Computed values

At the r2SCAN+U level, Ni4TiGeO8 (space group F-43m) shows a max. atomic moment of 1.69 μ_B, a μ0M of 0.00 T and an energy by which FM order is favored over the best competing order of -2 meV per magnetic atom.